{"formula": "W3MoO12", "sg": "Amm2", "case": "+1.2% uniaxial strain along [010]", "xc": "r2SCAN", "remark": "doubtful", "hole conductivity effective mass (directional harmonic mean) [m0]": 1.615}
{"formula": "chalcopyrite CuInSe₂", "sg": "#122", "xc": "LDA", "lowest optical-branch frequency at the BZ center (negative for an imaginary mode) [cm-1]": 58.05}